Calculated properties

## orthorhombic HfO<sub>2</sub> [Pca2<sub>1</sub>], (Ti<sub>Hf</sub>–Sc<sub>Hf</sub>) defect complex, charge 0, spin 1/2, about C1 symmetry, nucleus: Hf with 7 O at 2.03 to 2.26 Å, 4.65 Å from the atom with the most spin
r2SCAN on HSE06 geometries results
remark: a lower, rearranged state exists; the electron may be partly the host's own
local spin population from Voronoi analysis: 0.001 electrons

## 4H-SiC, point defect Pt<sub>Si</sub>, 4H polytype, charge -1, spin 3/2, on the hexagonal site of Si, about C3v symmetry, nucleus: Pt with 4 C at 2.07 to 2.09 Å, part of the defect and with the most spin
PBEsol on HSE06 geometries results
local spin population from Voronoi analysis: 0.911 electrons

## c-Si, (Sb<sub>Si</sub>–Au<sub>Si</sub>) defect complex, charge 0, spin 1, about C3v symmetry, nucleus: Si with 3 Si at 2.33 to 2.35 Å and 1 Sb at 2.53 Å, 4.17 Å from the atom with the most spin, mean of 3 alike
r2SCAN on HSE06 geometries results
remark: the ground state is unsure
local spin population from Voronoi analysis: 0.018 electrons